First-principles data

Formula, Symmetry, Case, Method, Remark, Result
orthorhombic tantalum pentoxide (Ta2O5), "Cmmm, orthorhombic", "neutral K_i, 28-atom cell, from the pure elements", PET-OMAD-S (machine-learned potential), -, defect formation energy -1.84 eV
cubic CsO6Te2, "Fd-3m, cubic", "neutral N_i, 36-atom cell", r2SCAN+SOC, -, N(E) within ~0.4 eV of EF 0.073 states/eV per atom
orthorhombic Ge6MoNb2, "C222, orthorhombic", -, HSE, -, N(E) within ~0.2 eV of EF 0.225 states/eV per atom
monoclinic GeSi5, "Cc, monoclinic", "neutral V_Si (site 1 of 5), 72-atom cell", r²SCAN, doubtful: a label or description may not fit the structure that was computed, average outward displacement of the defect's nearest neighbors -0.589 Å; largest host-atom relaxation distance 2.227 Å
monoclinic Ba4H3N3Sr2, "C2/m, monoclinic", -, TM, doubtful: it includes the strain energy of another functional's geometry, ΔH_mix relative to Ba2NH (P-3m1) and Sr2NH (P-3m1) 2.504 meV atom⁻¹
cubic CHfRu3, "Pm-3m, cubic", "Ta_Hf, 1 in 8", optB88-vdW, doubtful: it includes the strain energy of another functional's geometry, substitution energy 1.12 eV
LuAuAl, P31m, "neutral Al interstitial, 27-atom cell, from the pure elements", TM, doubtful: it includes the strain energy of another functional's geometry, defect formation energy 2.63 eV
monoclinic AgF5Se, "Cc, monoclinic", -, PET-MAD-S 1.6 (machine-learned potential), doubtful: it relaxed to a cell whose proportions differ from the given one's by over 8%, E_form -1.62 eV atom⁻¹
rhombohedral Ag2AlCu4(11-20) surface, "R3m, rhombohedral", 6.8 Å film, GGA-PBEsol, doubtful, N(E) within ~0.2 eV of EF 0.197 states/eV per atom
trigonal ordered Ga0.25Al0.75Sb, "P3m1, trigonal", "Ge_Ga, 1 in 4", PBEsol+D3(BJ), -, calculated energy separation between the highest filled and lowest empty states 0.000 eV
orthorhombic CoMn5(100) surface, "Cmmm, orthorhombic", 3.5 Å film, LDA+SOC, doubtful: it includes the strain energy of another functional's geometry, surface energy γ 4.28 J/m2
tetragonal C4Ta2WZr(100) surface, "I-4m2, tetragonal", 6.7 Å film, r²SCAN, -, mean nearest-neighbour distance 2.140 Å; separation of the film's two opposite outermost atomic planes 4.702 Å; closest atom–atom distance 2.006 Å